Formula & Space group & Theory & Result \\
\hline
Mg$_{2}$MnAs$_{2}$ & P$\bar{3}$m1, trigonal & r2SCAN & cell volume per atom 21 A^3/atom \\
Ca3AsCl3 & Pm-3m & HSE06 & theoretical bandgap 2.8 eV \\